Calculated properties

We ran r²SCAN+rVV10 on the reaction N-H* + MoCl5 → N-MoCl4* + HCl on amorphous Si3N4 with 4.3×10¹⁴ cm⁻² NH2 and 4.3×10¹⁴ cm⁻² NH (1.16 nm² cell) (remark: not checked against measurements; its edge-sharing tetrahedra may be unusually reactive; one patch of a glass that a learned potential made; the slab has a lower form) and found that its ΔE, separated reactants → separated products is -0.64 eV and its reaction energy between isolated reactants and isolated products, surface annealed is -0.83 eV.